Computed values

* orthorhombic rubidium germanium chloride (Amm2, #38): DFT-PBEsol formation enthalpy -1.37 eV per atom
* tetragonal SnIr₂B₂ (I4/mmm, #139): SCAN (remark: doubtful: it includes the strain energy of another functional's geometry) formation enthalpy -0.08 eV per atom
* cubic ZnCu₆O₈ (Fm3̄m, #225): SevenNet-l3i5 (machine-learned potential) formation enthalpy -0.66 eV per atom
* Hf2Mg2C (R-3m): PET-MAD-S 1.6 (machine-learned potential) formation enthalpy -0.41 eV per atom
* monoclinic Al₄InBAs₆ (Cm, #8): DFT-r2SCAN formation enthalpy -0.36 eV per atom
* Ag4ZnCdO8 (F-43m): SevenNet-l3i5 (machine-learned potential) formation enthalpy -0.17 eV per atom
* trigonal W₃VS₇Te (P3m1, #156): HSE06+D3(BJ) formation enthalpy -0.90 eV per atom
* triclinic Ta₆NbZr₃Si₈ (P1, #1): DFT-r2SCAN formation enthalpy -0.79 eV per atom
* monoclinic SnMn (C2/m, #12): AM05 (remark: doubtful: it includes the strain energy of another functional's geometry) formation enthalpy 0.13 eV per atom
* orthorhombic Zn₅Mg₂O₇ (Imm2, #44), 43% unlike-species pairs, Imm2 ordering: DFT-HSE06 formation enthalpy -1.89 eV per atom
* monoclinic YLaSi₂O₇ (C2/m, #12), 67% unlike-species pairs, C2 ordering: DFT-HSE06 formation enthalpy -3.41 eV per atom
* tetragonal TaScP₂ (P4/mmm, #123): DFT-HSE06 (remark: doubtful: it includes the strain energy of another functional's geometry) formation enthalpy -1.09 eV per atom
* orthorhombic SrBF₅ (Pmn2₁, #31): DFT-r2SCAN formation enthalpy -3.62 eV per atom
* Rb3AgH4 (Imm2): PET-OMat-S (machine-learned potential) formation enthalpy -0.09 eV per atom
* orthorhombic aluminum antimonide (Cmcm, #63): RPA@r2SCAN (remark: doubtful: it includes the strain energy of another functional's geometry) formation enthalpy -0.06 eV per atom [lab value: AlSb (F-43m): formation enthalpy = -50.2 kJ/mol]
* cubic ordered Al₀.₅Ga₀.₅Br₃ (Fm3̄m, #225): LAK formation enthalpy -0.83 eV per atom
* tetragonal SnCu₂Ni₅ (I4/mmm, #139): DFT-HSE06 formation enthalpy 0.00 eV per atom
* monoclinic AlYSc₂N₄ (Cm, #8): DFT-HSE06 formation enthalpy -1.71 eV per atom
* Zr2BC (Cmcm): DFT-PBEsol formation enthalpy -0.86 eV per atom
* cubic Zn₃GeO (Pm3̄m, #221): DFT-r2SCAN formation enthalpy -0.12 eV per atom
* rhombohedral Mn₃CdSe₂Te₂ (R3m, #160): MACE-MPA-0 (machine-learned potential) (remark: not the ground state) formation enthalpy -0.34 eV per atom
* CdHgZn2S3Se (Cm): DFT-HSE06 formation enthalpy -0.72 eV per atom
* orthorhombic indium arsenate (C222₁, #20): MS2 (remark: doubtful: it relaxed to a cell whose proportions differ from the given one's by over 8%) formation enthalpy -1.44 eV per atom [lab value: InAsO4 (phase not stated): formation enthalpy = -233.8 kcal/mol (298 K)]
* tetragonal Sn₃MgO₄ (P4mm, #99): rev-vdW-DF2 formation enthalpy -1.69 eV per atom